{"formula": "Ba5PtAuAl18", "sg": "P4/nmm", "xc": "DFT (r2SCAN)", "net spin moment [μB/atom]": 0.0}
{"formula": "Sr2SnGeTe4", "sg": "R-3m", "xc": "DFT (r2SCAN)", "net spin moment [μB/atom]": 0.0}
{"formula": "LiSr2Zn2GaN4", "sg": "C2/m", "xc": "DFT (r2SCAN)", "net spin moment [μB/atom]": 0.0}
{"formula": "Cu2CdGeO4", "sg": "I-42m", "xc": "DFT (PBEsol)", "net spin moment [μB/atom]": 0.0}